First-principles data

[GFN1-xTB (tight binding)] tetragonal ordered InSb0.25As0.5P0.25 (No. 111): mean atomic volume = 29.2 Å³ per atom
[SevenNet-0 (machine-learned potential)] rhombohedral Cs4AsF (No. 166) (remark: doubtful: it relaxed to a cell whose proportions differ from the given one's by over 8%): mean atomic volume = 39.5 Å³ per atom